- BiSb3S3Te3 in Pm, sheet, 2-layer slab: revTPSS (remark: doubtful) electron affinity 4.5 eV
- NbWIr6 in P-6m2: SG4 density of states within about 0.4 eV of the Fermi level 0.461 states/eV per atom
- Cs2PaF7 in C2/c, neutral interstitial Li (Li_i), 40-atom cell, chemical potentials of the pure elements: GGA-PBEsol formation energy -0.9 eV
- ZrZn3(0001) in P63/mmc, 4.3-Å-thick slab: HSE calculated band gap 0.0 eV
- Rb2PdH2(1 0 0) in I4/mmm, 10.6-Å-thick slab: GGA-PBEsol (remark: doubtful) work function 2.4 eV
- AuHgS in C2/m: GGA-PBEsol volume 24 Å³/atom
- KRb3AuBr2Cl in Pm: MN12-SX calculated band gap 3.5 eV
- Pt2AgS4 in I41/amd, Cl substituting for S (Cl_S), 1 in every 16 substituted: rev-vdW-DF2 (remark: doubtful: it includes the strain energy of another functional's geometry) substitution energy 0.3 eV